Calculated properties

At the r²SCAN level, Fe6CoPt in P4/mmm, tetragonal shows a magnetization of 2.29 T and a spin polarization of the density of states at the Fermi level of -33 %. According to r²SCAN, Pd2TiAl in P4/mmm has a Fermi-level density of states of 0.49 per eV per atom.